Computed values

* GaN (gallium nitride) [P6₃mc, no. 186], (101̄0) IDB*, normal strain of +3% across the plane (positive = tensile), σ_⊥ held at the resulting value and its work included: HSE06 on r2SCAN geometries (remark: not checked against measurements) fault energy per unit area 259 mJ/m²
* clean (0001) facet of Co, reaction Ru(tmm)(CO)3 → Ru(tmm)(CO)2* + CO* (Ru(tmm)(CO)3 = tricarbonyl(trimethylenemethane)ruthenium) at a full inhibitor layer of aniline (bound by aniline → C6H6N* + ½ H2; 2.0 per nm²), at a gas pressure of 10 Pa, in a 1.47 nm² simulation cell: transition-state theory on r2SCAN+rVV10 (remark: not checked against measurements; from a constrained structure, not a true saddle; the inhibitors move aside, over an unknown barrier; the top may be a constrained point on the way into the layer; with estimated vibrations) log10 of net reaction events per site per second at 150 °C, disregarding competing reactions -3.3, log10 of net reaction events per site per second at 250 °C, disregarding competing reactions -3.0, log10 of net reaction events per site per second at 350 °C, disregarding competing reactions -2.7
* interstitial H near the interface of SiO2 on Si(001) under 1.5% biaxial tension, 8.2 Å into the Si from interface 1, bonded to 2 Si at charge +1, bonded to 1 Si at charge -1: TASK (remark: one site in one model; the same calculation in HSE06 missed its lab check) U_eff = E(q+1) + E(q−1) − 2E(q) at q = 0 0.06 eV
* NH adlayer on the Mo/Si-terminated (110) surface of tetragonal MoSi₂, surface cell area 1.25 nm²: RPBE//rev-vdW-DF2 (remark: not checked against measurements; the surface itself rearranges) E_form per adsorbate (mean, 11.2 nm⁻², reference states NH₃(g), H₂(g)) 0.45 eV
* non-crystalline In–Ga–Zn oxide with [In]:[Ga]:[Zn] = 3:1:1, In atom (bonded to 6 O at 2.06 to 2.51 Å), pristine, quenched model 2: r2SCAN (remark: such values missed their lab check, which had only other elements; a learned potential made the glass) nuclear quadrupole interaction constant C_Q(¹¹⁵In) -288 MHz, asymmetry parameter of the nuclear quadrupole interaction 0.38
* amorphous SiOCN with 11% H (modelled as Si40O40N18C10H14), one H2O molecule, at one cell's bottleneck, in a ring of 8 Si, 1 C, 2 N and 5 O atoms, centred 2.09 Å from the nearest atom of the undisturbed glass, closest contact H to O 1.72 Å: PBE0-D3(BJ) on r2SCAN+rVV10 geometries (remark: not checked against measurements; the glass is a bond-switching model; for the intact gas, which may also react with the glass) permeation activation energy E_P (maximum along the most favorable pathway through the glass, measured from the free gas) -0.13 eV, E_TS − E_min for diffusion (TS: highest point of the easiest path through the glass, min: lowest-energy site) 0.52 eV
* ZrO₂(1̄11) (monoclinic, hydroxylated, 4.5 bridging OH/nm²), band of the bend of OH bonded to two Zr (the 2nd highest in wavenumber of 4 such; one mode per cell) at the reacting site after the step O-H* + MoO2Cl2 → O-MoO2Cl* + HCl, cell area 1.3 nm²: PBEsol (remark: such values missed their lab check in r2SCAN+rVV10; the product may have lower forms) band position (harmonic approximation) 773 cm-1
* silicon-I, magnesium substitutional (Mg_{Si}), charge 0, spin 1, about C3v symmetry, nucleus: Si with 4 Si at 2.32 to 2.36 Å, 2.32 Å from the atom with the most spin, mean of 3 alike: r2SCAN on HSE06 geometries Voronoi spin population of the atom 0.011 electrons
* bilayer of MoSSe (Se-Mo-S from the bottom) on WSe2 midway between AbA BcB and AbA CaC stacking, stacking written from the bottom layer up, anion sites capitalized, lattice mismatch fully accommodated by strain: optB86b-vdW (remark: not checked against measurements; sensitive to the choice of valence shells) relative energy with respect to AbA BcB stacking 15.46 meV per unit cell, interlayer gap Δz between the interfacial atomic planes 3.324 Å
* a-InGaZnO₄ at a low density of 5.53 g/cm³, O atom (bonded to 1 In, 1 Ga and 2 Zn; 3.86 Å from the defect) at interstitial H (charge -1; as a hydroxyl; nearest metals Zn at 2.4 Å, Zn at 2.5 Å, Zn at 2.6 Å, In at 3.3 Å and Ga at 3.4 Å): HSE06 on r2SCAN geometries (remark: such values missed their lab check; a learned potential made the glass; it may ionize in a larger cell; metals trap two of the electrons, and in HSE06 such forms are almost never as stable as charge +1; includes a lasting rearrangement of the glass) ¹⁷O C_Q -0.89 MHz
* gas-phase dissociative electron attachment e⁻ + SnMe(SiH3) → Sn(SiH3) + CH3⁻: B2GP-PLYP-D3(BJ)//ωB97X-D3(BJ) (remark: not checked against measurements) thermodynamic energy threshold E_thr at 0 K 2.29 eV
* gas-phase reaction Rh(OAc)3 + H2 → RhH(OAc)2 + AcOH: PBE0-D3(BJ) magnitude of the imaginary frequency at the transition state 346 cm-1, r_TS(H-H, breaking) 0.762 Å, Rh-O distance of the breaking bond at the TS 2.639 Å, forming O-H bond length in the transition state 2.089 Å, forming Rh-H bond length in the transition state 2.282 Å
* CH₃_ads → CH₂_ads + H_ads on aluminum-terminated theta-phase CuAl₂(001): r2SCAN+rVV10//rev-vdW-DF2 (remark: the same calculation in rev-vdW-DF2 missed its lab check) energy barrier for the surface reaction from the adsorbed initial state 1.42 eV
* isolated neutral N–Au diatomic system, collision treated classically, repulsive wall only, lowest state found, as a function of relative translational energy: scalar-relativistic MP2 (remark: not checked against measurements) momentum-transfer cross section at 100 eV 2.83 Å², momentum-transfer cross section at 300 eV 1.74 Å², momentum-transfer cross section at 1000 eV 0.911 Å², momentum-transfer cross section at 3000 eV 0.434 Å²
* freestanding HfO₂ membrane with (010) faces and 6 cation layers, derived from the monoclinic P21/c polymorph, 1 × (2 N replacing 3 O) per surface in a 26 Å² cell: r2SCAN+rVV10 (remark: not checked against measurements; the k-mesh can miss a band edge) bulk-referenced electron affinity (average of the two surfaces) 3.72 eV
* a-Si₃N₄ slab terminated by NH₂ (4.3 nm⁻²) and NH (4.3 nm⁻²), reaction Ru(PhEt)(Et-chd) → Ru(PhEt)* + Et-chd (Ru(PhEt)(Et-chd) = (1-ethyl-1,4-cyclohexadiene)(ethylbenzene)ruthenium), at a gas pressure of 10 Pa, in a 1.16 nm² simulation cell: transition-state theory on optB88-vdW//r2SCAN+rVV10 (remark: not checked against measurements; its edge-sharing tetrahedra may be unusually reactive; one patch of a glass that a learned potential made; the slab has a lower form) k_B T² d ln k_des/dT for the gaseous product at 250 °C 0.63 eV, log10 k_des (k_des in s⁻¹) for the gaseous product at 250 °C 10.2